Compound & Case & Method & Remark & Zn 2p3/2 chemical shift referenced to the substrate's own Zn 2p3/2 line [eV] \\
\hline
hydroxylated w-ZnO(0001) with a bridging OH coverage of 5.6 nm⁻² & surface Zn atom (bonded to 3 O, and to O of the adsorbate; 1.3 Å below the adsorbate-free surface's top heavy atom) beside adsorbed atomic O, coverage 0.92 × 10¹⁴ cm⁻² & PBEsol ΔSCF on r2SCAN+rVV10 geometries & the slab has an unscreened polarization field; the slab's own field lowers the top's lines by roughly 0.2 eV against the substrate's; a bond of the surface opens & 0.33 \\